Simulation summary

According to Boltzmann equation in PET-OMat, on a structure that the potential relaxed and DFT didn't, with Bi's mass set to 74.9, cubic AcBi in #225 (temperature: 300, mass of: Bi, mass: 74.9) has a κ_lat anisotropy (max/min) at room temperature from the phonon BTE using an ML potential, with mass substitution on one element of 1.00, a mean frequency-normalised phonon broadening at room temperature from Boltzmann transport using an ML force field with one element's atomic mass artificially changed of 0.90 %, a κ_C/(κ_P + κ_C) at room temperature (MLIP-based phonon BTE, mass substitution on one element) of 0.00 %, a MLP-BTE ratio of four-phonon to total scattering for heat-conducting modes at room temperature, with the mass of one atomic species altered of 19.0 % and a phonon MFP at 50% κ_L accumulation at room temperature from the MLIP-based BTE with the atomic mass of one element modified of 65.1 nm.